DFT results

- gallium zinc oxide (amorphous, 2 Ga per 1 Zn), O atom (neighbours Ga at 1.83 Å (which has 4 O), Ga at 1.88 Å (5 O), Ga at 1.91 Å (4 O); 3.2 Å from the defect) at an O vacancy (charge 0; the missing O was bonded to 2 Ga and 1 Zn; nearest metals Ga at 1.5 Å, Ga at 1.6 Å, Zn at 3.3 Å, Ga at 3.3 Å and Ga at 3.5 Å): HSE06 on r2SCAN geometries (remark: such values missed their lab check; a learned potential made the glass) ¹⁷O C_Q 4.68 MHz, quadrupole asymmetry parameter η 0.37
- amorphous In-Zn oxide (In:Zn = 5:1), O atom (bonded to 4 In; 3.11 Å from the defect) at interstitial H (charge +1; as a hydroxyl; nearest metals In at 2.6 Å, In at 2.6 Å, In at 2.6 Å, In at 2.8 Å and Zn at 2.8 Å): HSE06 on r2SCAN geometries (remark: such values missed their lab check; a learned potential made the glass; includes a lasting rearrangement of the glass) ¹⁷O C_Q 2.95 MHz
- amorphous In-Ga-Zn-O (In:Ga:Zn = 3:2:1), O atom (bonded to 3 In and 1 Zn; 3.49 Å from the defect) at an O vacancy holding two H (charge 0; as two H on metals; the missing O was bonded to 3 In and 1 Ga; nearest metals In at 2.1 Å, Ga at 2.2 Å, In at 2.4 Å, In at 2.4 Å and Ga at 3.7 Å): LAK on r2SCAN geometries (remark: such values missed their lab check; a learned potential made the glass) ¹⁷O C_Q 3.39 MHz
- indium gallium oxide (amorphous, 1 In per 2 Ga), O atom (bonded to 3 Ga; 2.87 Å from the defect) at an O vacancy holding one H (charge +1; as H on metal; the missing O was bonded to 1 In and 3 Ga; nearest metals Ga at 1.9 Å, Ga at 1.9 Å, Ga at 2.2 Å, In at 2.3 Å and Ga at 3.4 Å): r2SCAN meta-GGA (remark: such values missed their lab check; a learned potential made the glass) ¹⁷O C_Q -4.88 MHz, quadrupole asymmetry parameter η 0.70
- amorphous In-Ga-Zn oxide (In:Ga:Zn = 10:1:1), O atom (bonded to 4 In at 2.10 to 2.29 Å), defect-free, quenched sample 7: r2SCAN with semicore states (remark: such values missed their lab check; a learned potential made the glass) ¹⁷O C_Q 1.61 MHz
- amorphous In-Ga-Zn-O (In:Ga:Zn = 5:1:6), O atom (neighbours In at 2.16 Å (which has 5 O), In at 2.16 Å (5 O), In at 2.26 Å (5 O), In at 2.27 Å (6 O); 2.71 Å from the defect) at an O vacancy (charge +2; the missing O was bonded to 3 In; nearest metals In at 2.1 Å, In at 2.3 Å, In at 2.4 Å, In at 3.0 Å and In at 3.2 Å): LAK on r2SCAN geometries (remark: such values missed their lab check; a learned potential made the glass) ¹⁷O C_Q 0.95 MHz, quadrupole asymmetry parameter η 0.32
- gallium zinc oxide (amorphous, 5 Ga per 1 Zn), O atom (bonded to 3 Ga at 1.84 to 1.93 Å) (the lower in coupling of 2 such), defect-free, melt-quenched sample 3: r2SCAN with semicore states (remark: such values missed their lab check; a learned potential made the glass) ¹⁷O C_Q 5.97 MHz
- indium zinc oxide (amorphous, 1 In per 3 Zn), O atom (bonded to 4 Zn; 2.97 Å from the defect) at an O vacancy with one H 2.2 Å away (charge -1; as H on metal; the missing O was bonded to 1 In and 3 Zn; the metals nearest to the vacant site are Zn at 1.6 Å, In at 1.9 Å, Zn at 2.1 Å, Zn at 2.2 Å and Zn at 3.2 Å): HSE06 on r2SCAN geometries (remark: such values missed their lab check; a learned potential made the glass; the structure isn't a minimum in HSE06; it may ionize in a larger cell; metals trap two of the electrons, and in HSE06 such forms are almost never as stable as charge +1; the sign means little, as η is near 1) ¹⁷O C_Q 1.86 MHz
- indium gallium oxide (amorphous, 1 In per 1 Ga), O atom (bonded to 1 In and 2 Ga; 3.20 Å from the defect) at an O vacancy (charge +2; the missing O was bonded to 1 In and 2 Ga; nearest metals Ga at 2.1 Å, In at 2.3 Å, Ga at 2.4 Å, Ga at 3.0 Å and In at 3.5 Å): HSE06 on r2SCAN geometries (remark: such values missed their lab check; a learned potential made the glass) ¹⁷O C_Q 5.27 MHz
- indium gallium oxide (amorphous, 2 In per 1 Ga), O atom (bonded to 3 In at 2.04 to 2.14 Å), defect-free, melt-quenched sample 6: LAK on r2SCAN geometries (remark: such values missed their lab check; a learned potential made the glass) ¹⁷O C_Q 5.49 MHz
- indium gallium oxide (amorphous, 1 In per 5 Ga), O atom (bonded to 3 Ga at 1.86 to 1.91 Å), defect-free, melt-quenched sample 5: r2SCAN with semicore states (remark: such values missed their lab check; a learned potential made the glass) ¹⁷O C_Q 5.55 MHz
- amorphous In-Ga-Zn-O (In:Ga:Zn = 2:1:3), O atom (bonded to 4 Zn; 3.21 Å from the defect) at an O vacancy holding one H (charge -1; as H on metal; the missing O was bonded to 3 In and 1 Zn; nearest metals In at 2.0 Å, In at 2.1 Å, Zn at 2.4 Å, Zn at 3.2 Å and Zn at 3.2 Å): r2SCAN meta-GGA (remark: such values missed their lab check; a learned potential made the glass; it may ionize in a larger cell; metals trap two of the electrons, and in HSE06 such forms are almost never as stable as charge +1; includes a lasting rearrangement of the glass) ¹⁷O C_Q 1.80 MHz, quadrupole asymmetry parameter η 0.71
- indium zinc oxide (amorphous, 2 In per 1 Zn), O atom (bonded to 3 In and 1 Zn; to 2 In and 1 Zn without the defect; 3.32 Å from the defect) at interstitial H (charge -1; as H on metal; nearest metals In at 1.8 Å, In at 1.9 Å, Zn at 2.6 Å, In at 3.2 Å and Zn at 3.5 Å): r2SCAN meta-GGA (remark: such values missed their lab check; a learned potential made the glass; usually not the lowest form at this charge) ¹⁷O C_Q 6.48 MHz, quadrupole asymmetry parameter η 0.44
- indium gallium oxide (amorphous, 3 In per 1 Ga), O atom (bonded to 3 In; to 4 In without the defect; 3.31 Å from the defect) at interstitial H (charge -1; as a hydroxyl; nearest metals In at 2.6 Å, In at 2.6 Å, In at 2.9 Å, In at 3.2 Å and In at 3.5 Å): r2SCAN meta-GGA (remark: such values missed their lab check; a learned potential made the glass; metals trap two of the electrons, and in HSE06 such forms are almost never as stable as charge +1) ¹⁷O C_Q -5.00 MHz, quadrupole asymmetry parameter η 0.75
- amorphous In-Ga-Zn-O (In:Ga:Zn = 2:1:2), O atom (bonded to 3 In and 1 Zn; 3.12 Å from the defect) at two interstitial H from a split H2 (charge 0; as one H on metal and a hydroxyl; the metals nearest to either H are In at 1.9 Å, Zn at 2.4 Å, Zn at 2.4 Å, Zn at 2.5 Å and Zn at 2.5 Å): HSE06 on r2SCAN geometries (remark: such values missed their lab check; a learned potential made the glass) ¹⁷O C_Q 2.74 MHz
- Ga₂O₃ in the amorphous state, O atom (bonded to 3 Ga at 1.84 to 1.97 Å) (the lower in coupling of 2 such), defect-free, melt-quenched sample 7: LAK on r2SCAN geometries (remark: such values missed their lab check; a learned potential made the glass) ¹⁷O C_Q 5.17 MHz